DFT results

| Formula | System | Method | Remark | Log10 of the uptake rate on hydroxylated Si over that on HfO2 (250 °C) |
|---|---|---|---|---|
| Si(100)-(2×1), with one OH and one H on each dimer, and every OH on the same side of the row versus amorphous HfO2 with 6.7 OH per nm² | initial uptake of MoO2Cl2 after the inhibitor (dimethylamino)trimethylsilane (100 Pa; a layer with a one-molecule gap in each cell wherever it stays), partial pressure of the precursor: 10 Pa | transition-state theory on r2SCAN+rVV10 (no better than guessing on published processes) | this method missed its lab check on sticking probabilities; first steps on ideal surfaces, not a film's selectivity; one patch of a glass that a learned potential made; this approach missed its lab check on selectivity; uptake on hydroxylated Si is rough | -5.7 |